DFT results

Crystal & Space group & Case & Theory & Remark & Result \\
\hline
Fe3Ge & Fm-3m & Cr substituting for Fe (next to 8 Fe), 1 in 24 & DFT-PBEsol & doubtful: the cell isn't fully relaxed & density of states N(E) averaged over approximately E$_F$ ± 0.4 eV 0.940 states/eV per atom; spin polarisation near the Fermi level 2.25 %; net magnetic moment of the simulation cell (spin only) 33.39 μB; maximum spin magnetic moment on a single atom 2.581 μB \\
Ir3PtCu4 & C2/m & - & PET-OMAD-S (machine-learned potential) & - & incompressibility 236 GPa \\
CdHg$_2$Zn$_2$Se$_5$ & #44 & (010) slab, 6.3 Å slab & hybrid DFT (HSE06) & - & E$_{vac}$ − E$_{CBM}$ 4.07 eV \\
Na2US3 & #12 & (0 1 0) slab, film thickness 17.8 Å & rVV10 & - & magnetization M 0.33 μ_B/atom \\